First-principles data

DFT-r2SCAN gives Ga4Pd3IrSr2 (P-4m2) an optical dielectric constant (real part, 633 nm) of -12 and an ε″(633 nm) of 15.

DFT-r2SCAN predicts that RuNiScP2 (I-4m2) has an optical dielectric constant (real part, 633 nm) of 2.0 and an ε″(633 nm) of 19.

DFT-r2SCAN gives InMg2Sc (Cmcm) an optical dielectric constant (real part, 633 nm) of -5.9 and an ε″(633 nm) of 23.

DFT-r2SCAN predicts that antiperovskite AlTi3N has an optical dielectric constant (real part, 633 nm) of 17 and an ε″(633 nm) of 17.

DFT-r2SCAN gives Ir2Ca3Si4 (C2/m) an optical dielectric constant (real part, 633 nm) of 4.2 and an ε″(633 nm) of 14.

DFT-r2SCAN predicts that InCuRhSc (F-43m) has an optical dielectric constant (real part, 633 nm) of -1.5 and an ε″(633 nm) of 10.

DFT-r2SCAN predicts that Zr4RuCu (Cmmm) has an optical dielectric constant (real part, 633 nm) of -1.5 and an ε″(633 nm) of 26.

DFT-r2SCAN predicts that CeAu2Cd (Fm-3m) has an optical dielectric constant (real part, 633 nm) of -5.4 and an ε″(633 nm) of 10.

DFT-r2SCAN predicts that InAuCuPt (I-4m2) has an optical dielectric constant (real part, 633 nm) of -5.4 and an ε″(633 nm) of 11.

DFT-r2SCAN predicts that ordered Hf0.125Zr0.625Ti0.25 (Immm) has an optical dielectric constant (real part, 633 nm) of -4.2 and an ε″(633 nm) of 25.

DFT-r2SCAN predicts that V2TiC2 (R-3m) has an optical dielectric constant (real part, 633 nm) of 1.5 and an ε″(633 nm) of 22.

DFT-r2SCAN gives Sr2Ag5Zn5 (Pmmm) an optical dielectric constant (real part, 633 nm) of -15 and an ε″(633 nm) of 9.7.

DFT-r2SCAN predicts that CuNiZr (Cmcm) has an optical dielectric constant (real part, 633 nm) of -0.57 and an ε″(633 nm) of 19.

DFT-r2SCAN predicts that Al3Pt4La2 (Cmce) has an optical dielectric constant (real part, 633 nm) of -2.0 and an ε″(633 nm) of 17.

r²SCAN+rVV10 predicts that BiSnSb2 (R-3m) has an optical dielectric constant (real part, 633 nm) of -41 and an ε″(633 nm) of 13.

DFT-r2SCAN gives Al6VTi (P4/mmm) an optical dielectric constant (real part, 633 nm) of 18 and an ε″(633 nm) of 23.